| crystal | symmetry | system | theory | remark | result |
|---|---|---|---|---|---|
| amorphous InGaZnO<sub>4</sub> bearing 6.9 OH groups per square nanometer | - | surface O atom (bonded to Ga and 2 Zn; 2.8 Å below the adsorbate-free surface's top heavy atom) beside intact adsorbed (3-dimethylaminopropyl)dimethylindium, surface concentration Γ = 0.86 nm⁻² | HSE06 ΔSCF on r²SCAN+rVV10 geometries | its lab check passed, but had no case like this; one small patch, and a learned potential made the glass; the surface is metastable, as it has a lower form; partly dissociated, with a bond stretched by over 18%; a bond of the surface opens | O 1s core-level binding energy (CLBE, from the surface's pre-adsorption vacuum level, aligned to one measured peak) 534.82 eV; O 1s core-level shift with respect to the substrate line 0.29 eV |
| bare Cu(100) | - | ordered monolayer of the thiol C6HF5S (R-SH → RS* + ½ H2, R = pentafluorophenyl), 3.16 molecules per nm², 2 per cell | rev-vdW-DF2 | this kind of calculation missed its lab check; without the metal adatoms that real thiolates bind | molecular layer thickness, taken as the vertical distance from the uncoated surface's top atom to the layer's top atom, H not counted 7.4 angstrom |
| third transition state in the aqueous cleavage of the Si-O bond of SiF3-OTi(OH)3 (a cluster model of a silicate of Ti) by water | - | 3 further explicit waters, in pure water, associative path; at this point: Si-O breaks | ωB97M-V/SMD//B3LYP-D4 | the vibrations don't confirm a saddle | WBI of the Si–O bond to the leaving group 0.11; net atomic charge of the silicon centre from intrinsic atomic orbitals 2.09 e; q<sub>IAO</sub>(leaving O) -0.77 e |
| TiAl | P4/mmm, no. 123 | free-standing (110) slab, 1.27 nm thick,, 9-layer film with Al termination top and bottom, indexed on the four-atom cell, 300 K, I ∥ [1-10] | PBEsol on rescaled r²SCAN geometries | not checked against measurements; a lower magnetic state may have been missed | ballistic conductance normalised to width 11.1 G₀/nm; ballistic conductance normalised to cross-sectional area 0.681 ×10¹⁵ S/m²; ballistic conductance per unit area normalised by its bulk value 0.768; fraction of bulk conductivity at the same constant scattering time 0.658 |